r2SCAN predicts that monoclinic Ta₂Li (#11) (pressurized to 5 GPa) has a longest distance from Li to its first shell of neighbours of 3.400 Å and a change in volume of -6.561 %.